An O atom (bonded to 1 In and 3 Zn at 1.89 to 2.40 Å) in low-density non-crystalline InGaZnO4 (mass density 5.24 g/cm³) (pristine structure from quench run 3) was studied in LAK on r2SCAN geometries (remark: such values missed their lab check; a learned potential made the glass), where its C_Q(¹⁷O) equals 2.64 MHz.